Calculated properties

| formula | symmetry | system | functional | remark | result |
|---|---|---|---|---|---|
| α-cristobalite SiO2 (101) with silanol number αOH = 4.9 nm⁻² (single silanols) | - | C atom (in C4H12NSi; bonded to 3 H and N; one of 2 alike) of the adsorbed product of the step O-H* + SiMe2(NMe2)2 → O-SiMe2(NMe2)* + HNMe2, adsorption density 0.61 nm⁻² | PBEsol ΔSCF on r2SCAN+rVV10 geometries | not checked against measurements; the product may have lower forms | C 1s BE shift referenced to C attached to 3 H and one N in BDMADMS vapor 0.19 eV |
| bare W(110) slab | - | C atom (in C5H5Co; bonded to H, 2 C and Co; one of 5 alike) of the adsorbed product of the step CoCp2 → Co(C5H5)* + C5H5*, adsorption density 0.88 nm⁻² | PBEsol ΔSCF on r2SCAN+rVV10 geometries | not checked against measurements; the product may have lower forms | EB(C 1s) + Φ(adsorbate-free surface) − EB(C 1s of C bonded to 4 H in gas-phase CH4) -1.37 eV |
| hydroxylated monoclinic HfO2(-111), with 2.3 terminal OH and 2.3 bridging OH per nm² | - | C atom (in C4H11O3Si; bonded to 3 H and C; one of 2 alike) of the adsorbed product of the step O-Si(OEt)3* + H2O → O-Si(OH)(OEt)2* + EtOH (earlier: Si(OEt)4 binds at O-H and loses OEt as EtOH), coverage 0.76 per nm² | HSE06 ΔSCF on r2SCAN+rVV10 geometries | not checked against measurements; the product may have lower forms | ΔBE(C 1s) relative to the C bonded to 3 H and C in gaseous tetraethyl orthosilicate -0.72 eV |
| β-Si3N4(0001) (6.0 NH2/nm², 6.0 NH/nm²) | - | C atom (in a molecule with no bond to the surface; bonded to 3 H and C) of intact adsorbed EtCOOH, adsorption density 0.67 nm⁻² | HSE06 ΔSCF on r2SCAN+rVV10 geometries | not checked against measurements | C 1s core-level shift relative to C bonded to 3 H and C in gas-phase EtCOOH -1.71 eV |
| Ru(0001)-(2×2) with 0.25 ML of O in hcp sites | - | C atom (bonded to 2 H, N and C; C-N 1.49 Å, C-C 1.52 Å; one of 2 alike) of intact adsorbed SiH2(NEt2)2, adsorption density 0.57 nm⁻² | r2SCAN ΔSCF on r2SCAN+rVV10 geometries | not checked against measurements; partly dissociated, with a bond stretched by over 18%; at best metastable, as a reacted form is lower; a bond of the surface opens | core-level C 1s binding-energy shift (relative to C bonded to 2 H, N and C in gaseous SiH2(NEt2)2, after adding the adsorbate-free surface's work function) -0.14 eV; initial-state part of the C 1s shift (relative to C bonded to 2 H, N and C in gaseous SiH2(NEt2)2, after adding the adsorbate-free surface's work function) 1.78 eV; final-state (screening) part of the C 1s shift (relative to C bonded to 2 H, N and C in gaseous SiH2(NEt2)2, after adding the adsorbate-free surface's work function) -1.92 eV |
| SiO2/4H-SiC stack with (0001) and (000-1) interfaces | - | C atom (bonded to 3 Si at 1.88 to 1.90 Å and 1 P at 1.89 Å; bonded to the added P; 1.4 Å into the 4H-SiC from the interface at the Si face (0001) of 4H-SiC) at a Si dangling bond (backed by three C) with P in place of the Si (charge 0; 0.6 Å into the 4H-SiC from the interface at the Si face (0001) of 4H-SiC) in a stack | r2SCAN ΔSCF on HSE06 geometries | atoms' shifts narrowly missed their lab check; one small model of the interface | C 1s core-level shift relative to the mean binding energy inside defect-free 4H-SiC 0.32 eV |
| bare Si(111), with adatoms and rest atoms (2×2) | - | C atom (in CH3AlCl; bonded to 3 H and Al) of reacted AlMe2Cl (split into CH3AlCl (on Si) and CH3 (on Si)), coverage 0.65 per nm² | r2SCAN ΔSCF on r2SCAN+rVV10 geometries | not checked against measurements; the real surface's full reconstruction is left out; other products may be lower | C 1s CLS (reference: C bonded to 3 H and Al in AlMe2Cl gas) -1.39 eV; ΔEi of the C 1s level w.r.t. C bonded to 3 H and Al in gaseous AlMe2Cl 0.30 eV; final-state effect on the carbon 1s binding-energy shift relative to carbon bonded to 3 H and Al in gas-phase dimethylaluminium chloride -1.69 eV |
| clean C54-TiSi2(001) | - | C atom (bonded to 3 H and N; one of 6 alike) of intact adsorbed ZrCp(NMe2)3, adsorption density 0.64 nm⁻² | RPBE ΔSCF on r2SCAN+rVV10 geometries | not checked against measurements; the thin slab distorts; the surface is metastable, as it has a lower form; at best metastable, as a reacted form is lower | C 1s BE shift (adsorbate-free surface WF added, ref. C bonded to 3 H and N in ZrCp(NMe2)3 gas) -1.23 eV |
| chlorinated α-Al2O3(0001), with 5.1 terminal Cl and 5.1 bridging OH per nm² | - | C atom (in C2H5Zn; bonded to 2 H, C and Zn) of the adsorbed product of the step O-H* + ZnEt2 → O-ZnEt* + C2H6, adsorption density 0.73 nm⁻² | PBEsol ΔSCF on r2SCAN+rVV10 geometries | not checked against measurements; the product may have lower forms | C 1s binding energy shift referenced to C bonded to 2 H, C and Zn in gaseous diethylzinc 0.07 eV |
| hydroxylated anatase TiO2(001) surface (4.7 terminal OH/nm²) | - | C atom (bonded to H, 2 C and Hf; one of 5 alike) of intact adsorbed HfCp(NMe2)3, adsorption density 0.78 nm⁻² | HSE06 ΔSCF on r2SCAN+rVV10 geometries | not checked against measurements; the real surface's full reconstruction is left out; at best metastable, as a reacted form is lower | C 1s binding energy shift relative to C bonded to H, 2 C and Hf in gas-phase HfCp(NMe2)3 0.31 eV |
| gaseous carbon monoxide (CO) | - | C atom (bonded to O), isolated molecule | CCSD(T) with a fixed core hole on r2SCAN+rVV10 geometries | - | C 1s core-level shift with respect to C bound to 4 H atoms in gaseous CH4 5.43 eV |
| bare Mo(110) slab | - | C atom (bonded to 3 H and C; one of 12 alike) of intact adsorbed Hf(OtBu)4, adsorption density 0.65 nm⁻² | r2SCAN ΔSCF on r2SCAN+rVV10 geometries | not checked against measurements | core-level C 1s binding-energy shift (relative to C bonded to 3 H and C in gaseous Hf(OtBu)4, after adding the adsorbate-free surface's work function) -0.51 eV; initial-state part of the C 1s shift (relative to C bonded to 3 H and C in gaseous Hf(OtBu)4, after adding the adsorbate-free surface's work function) 1.70 eV; final-state (screening) part of the C 1s shift (relative to C bonded to 3 H and C in gaseous Hf(OtBu)4, after adding the adsorbate-free surface's work function) -2.21 eV |
| hydroxylated (-111) face of monoclinic-phase ZrO2 bearing 4.5 bridging OH groups per square nanometer | - | C atom (in C6H17HfN2O; bonded to 3 H and C; one of 2 alike) of the adsorbed product of the step O-Hf(NEtMe)3* + H2O → O-Hf(NEtMe)2(OH)* + HNEtMe (earlier: Hf(NEtMe)4 binds at O-H and loses NEtMe as HNEtMe), adsorption density 0.75 nm⁻² | PBEsol ΔSCF on r2SCAN+rVV10 geometries | not checked against measurements; the product may have lower forms | C 1s core-level shift (CLS) relative to the C atom with 3 H and one C as nearest neighbors in the free Hf(NEtMe)4 molecule -0.83 eV |
| pristine Cu2O (111) facet | - | C atom (bonded to 2 H and 2 C; one of 2 alike) of intact adsorbed Ru(EtCp)2, adsorption density 0.81 nm⁻² | PBEsol ΔSCF on r2SCAN+rVV10 geometries | not checked against measurements; another termination may be more stable; the surface is metastable, as it has a lower form | core-level C 1s binding-energy shift (relative to C bonded to 2 H and 2 C in gaseous Ru(EtCp)2) -0.27 eV |
| amorphous Ta2O5 with 4.7 OH per nm² | - | C atom (bonded to H and 2 C; one of 5 alike) of intact adsorbed aniline, coverage 0.79 per nm² | HSE06 ΔSCF on r2SCAN+rVV10 geometries | not checked against measurements; one small patch, and a learned potential made the glass; the surface is metastable, as it has a lower form | C 1s core-level shift (CLS) vs. C bonded to H and 2 C in gas-phase aniline, averaged over 5 such atoms -0.41 eV |
| (0001) face of hexagonal-phase La2O3 after hydroxylation, with OH at an areal density of 10.0 nm⁻² | - | C atom (in C6H18N3Ti; bonded to 3 H and N; one of 6 alike) of the adsorbed product of the step O-H* + Ti(NMe2)4 → O-Ti(NMe2)3* + HNMe2, adsorption density 0.83 nm⁻² | HSE06 ΔSCF on r2SCAN+rVV10 geometries | not checked against measurements; one of several forms of this termination; the surface is metastable, as it has a lower form; the product may have lower forms; a little less sure, as it converged slowly | C 1s binding energy shift with respect to C bonded to 3 H and N in gaseous tetrakis(dimethylamido)titanium, average of 8 such atoms -1.52 eV |
| 4H-SiC | #186 | nearest-neighbor C_Si–Ga_Si pair, 4H polytype, charge -1, on the Si site with 4 C at 1.89 to 1.90 Å and the Si site with 4 C at 1.88 to 1.89 Å, atom: C with 3 Si at 1.83 to 1.84 Å and 1 Ga at 1.98 Å, 2.0 Å from the defect | HSE06 ΔSCF on r2SCAN geometries | such values missed their lab check | C 1s XPS chemical shift vs. the equivalent site in the defect-free crystal -1.08 eV; C 1s binding energy minus its site-averaged value in the defect-free lattice -1.05 eV |
| pristine AlN (10-10) facet | - | C atom (in C2H6N; bonded to 2 H and N, and to N of the surface) of reacted Sn(NMe2)4 (split into C4H12N2Sn (on Al and N), C2H6N (on Al and N) and C2H6N (on Al)), adsorption density 0.59 nm⁻² | r2SCAN ΔSCF on r2SCAN+rVV10 geometries | not checked against measurements; other products may be lower | shift in C 1s binding energy from that of C bonded to 3 H and N in tetrakis(dimethylamido)tin(IV) vapour 0.74 eV; initial-state contribution to the C 1s core-level shift relative to C bonded to 3 H and N in gas-phase Sn(NMe2)4 2.36 eV; relaxation contribution to the C 1s BE shift relative to C bonded to 3 H and N in the free Sn(NMe2)4 molecule -1.62 eV |
| Ge(100)(2×1) with 0.5 ML OH and 0.5 ML H paired on each dimer, with OH confined to one side of the row | - | C atom (in C6H18HfN3; bonded to 3 H and N; one of 6 alike) of the adsorbed product of the step O-H* + Hf(NMe2)4 → O-Hf(NMe2)3* + HNMe2, adsorption density 0.78 nm⁻² | PBEsol ΔSCF on r2SCAN+rVV10 geometries | not checked against measurements; the product may have lower forms | carbon 1s core-electron binding-energy shift relative to C bonded to 3 H and N in gaseous Hf(NMe2)4, averaged over 8 such atoms -0.68 eV |
| a-InGaZnO4 with OH coverage of 6.9 nm⁻² | - | C atom (bonded to 3 H and N; one of 6 alike) of intact adsorbed Ga(NMe2)3, adsorption density 0.86 nm⁻² | r2SCAN ΔSCF on r2SCAN+rVV10 geometries | not checked against measurements; one small patch, and a learned potential made the glass; the surface is metastable, as it has a lower form; a bond of the surface opens | core-level C 1s binding-energy shift (relative to C bonded to 3 H and N in gaseous Ga(NMe2)3) -0.37 eV; initial-state part of the C 1s shift (relative to C bonded to 3 H and N in gaseous Ga(NMe2)3) 0.52 eV; final-state (screening) part of the C 1s shift (relative to C bonded to 3 H and N in gaseous Ga(NMe2)3) -0.89 eV |
| bare Ta(110) slab | - | C atom (bonded to 3 H and Si; one of 2 alike) of intact adsorbed SiMe2(NMe2)2, adsorption density 0.81 nm⁻² | r2SCAN ΔSCF on r2SCAN+rVV10 geometries | not checked against measurements; at best metastable, as a reacted form is lower | work-function-corrected C 1s BE shift (adsorbate-free surface Φ added) relative to C bonded to 3 H and Si in gas-phase Me2Si(NMe2)2 -0.03 eV; initial-state part of the C 1s shift (relative to C bonded to 3 H and Si in gaseous SiMe2(NMe2)2, after adding the adsorbate-free surface's work function) 2.15 eV; final-state (screening) part of the C 1s shift (relative to C bonded to 3 H and Si in gaseous SiMe2(NMe2)2, after adding the adsorbate-free surface's work function) -2.18 eV |
| bare Ir(111) slab | - | C atom (bonded to H and 2 C, and to Ir of the surface; C-C 1.44 to 1.48 Å, C-surface Ir 2.21 Å) of intact adsorbed (1,3-cyclohexadiene)(methylcyclopentadienyl)iridium, adsorption density 0.98 nm⁻² | RPBE ΔSCF on r2SCAN+rVV10 geometries | not checked against measurements; partly dissociated, with a bond stretched by over 18% | core-level C 1s binding-energy shift (relative to C bonded to H, 2 C and Ir in gaseous Ir(MeCp)(chd), 1.42, 1.43 and 2.27 Å from its heavy neighbours, after adding the adsorbate-free surface's work function) -0.44 eV |